| crystal | symmetry | system | method | remark | result |
|---|---|---|---|---|---|
| Ni2AuCuIn8 | P422 | - | rev-vdW-DF2 | - | density of states within about 0.4 eV of the Fermi energy 0.428 states/eV per atom |
| FrKMnF₅ | Pmmm | +5.4% shear strain between [001] and [100] | HSE06 hybrid DFT | - | mean nearest-neighbor separation 2.177 Å; minimum first-shell distance around Fr 3.113 Å; distance from Fr to its farthest first-shell neighbor 3.347 Å |
| HfPdSb | P-62m | - | HSE06 hybrid DFT | doubtful: it includes the strain energy of another functional's geometry | enthalpy of formation -0.73 eV atom⁻¹ |
| Sr₄N₂HCl | R-3m | - | MGGAC | - | electron effective mass 0.82 mₑ |
| Cr₄AgZnTe₈ | F-43m | - | r2SCAN meta-GGA | - | density of states within about 0.4 eV of the Fermi energy 0.260 states/eV per atom; spin polarization ratio near the Fermi energy 27.43 %; VRH shear modulus G 19.08 GPa; aggregate Young's modulus Y (VRH) 51.42 GPa; C11 79.78 GPa; C12 44.26 GPa |
| Sc₃UCo₆Ge₂ | P3m1 | +3% biaxial strain in the (0001) plane, other dimensions held | r2SCAN meta-GGA | - | computed electronic band gap 0.00 eV |
| LuMn₂B₆ | Immm | - | r2SCAN meta-GGA | - | density of states within about 0.2 eV of the Fermi energy 0.326 states/eV per atom; spin polarization ratio near the Fermi energy -18.18 %; maximum local spin moment 1.729 Bohr magnetons |
| InAl₅P₆ | C222 | -2.25% biaxial strain in the (001) plane, other dimensions held | r2SCAN meta-GGA | - | harmonic average of the effective mass of holes over crystal directions 0.377 mₑ; mean biaxial stress (tension positive) -4.838 GPa |